Calculations on Ba2Ir2Sn2B [C2/m] with r²SCAN yield a field gradient Vzz (B) of -2.74 ×10²¹ V/m², a field gradient's asymmetry (B) of 0.09, a quadrupole coupling size (B) of 2.69 MHz and a highest NQR line (B) of 1.35 MHz. With r²SCAN+rVV10, we obtain for BaAg2SnAs [I4mm] an electrons per atom (filled shells, Ba 5p) of 6.0, a band centre from the Fermi level (filled shells, Ba 5p) of -13.76 eV, an electrons per atom (filled shells, Ag 4d) of 9.8, a band centre from the Fermi level (filled shells, Ag 4d) of -5.00 eV, an electrons per atom (filled shells, Sn 5s) of 1.6 and a band centre from the Fermi level (filled shells, Sn 5s) of -7.53 eV. With r²SCAN+rVV10, we obtain for SnTe2 [Pbca] a volume of 35.8 Å³ per atom. Calculations on the 99Ru Mössbauer spectrum of FeRu3 [Pmm2] with r²SCAN yield a mean isomer shift against Ru metal of 0.05 mm/s. Calculations on wurtz-kesterite Li2ZnSnS4 with r²SCAN yield a shear modulus of 20.0 GPa, a Young's modulus of 51.8 GPa, a Poisson ratio of 0.29, a density of 3.16 g/cm³, a hydrostatic bulk modulus of 41.8 GPa and a universal anisotropy index of 0.19. Experiment gives Li2ZnSnS4 (phase not stated) a density of 3.173 g/cm³ (calculated from X-ray cell). With r²SCAN, we obtain for La2Pd6Si [Immm] a field gradient Vzz (La) of 0.74 ×10²¹ V/m², a field gradient's asymmetry (La) of 0.64, a quadrupole coupling size (La) of 3.69 MHz, a highest NQR line (La) of 0.756 MHz, a field gradient Vzz (Si) of 0.95 ×10²¹ V/m² and a field gradient's asymmetry (Si) of 0.15. Calculations on Ba2Pd6SnP [R-3m] with r²SCAN yield a resistivity times mean free path along worst axis of 38.7 ×10⁻¹⁶ Ω m². Calculations on Ca3NpPu2N6 [C2/m] with r²SCAN yield a net magnetic moment of 0.92 μB per atom. Calculations on K7BaY2B15O30 [R32] with r²SCAN yield a nearest neighbours (B–O) of 1.33 Å, a nearest neighbours (Y–O) of 2.22 Å, a nearest neighbours (Ba–O) of 2.69 Å and a nearest neighbours (K–O) of 2.70 Å. With r²SCAN+rVV10, we obtain for Lu2MnSe4 [Fd-3m] a formation energy of -1.75 eV per atom. Calculations on CaPt2Ga5 [Immm] with r²SCAN yield a mean Bader charge (Ca) of 1.45 e, a mean Bader charge (Pt) of -1.50 e and a mean Bader charge (Ga) of 0.31 e. With r²SCAN, we obtain for Pd6Ag5Al [Cmmm] a resistivity times mean free path along worst axis of 17.7 ×10⁻¹⁶ Ω m².